First-principles data

- Bi$_6$Te$_5$Se [P3m1], (0001) in-plane biaxial strain of -3%, no out-of-plane cell relaxation: PET-OMAD-S+D3(BJ) (machine-learned potential) strain-induced change in total energy 18.05 meV/atom, avg. in-plane stress (+ = tension) -3.360 GPa
- Mn$_6$GaBi [P$\bar{6}$m2]: SevenNet-0 (machine-learned potential) ΔH$_f$ 0.25 eV/atom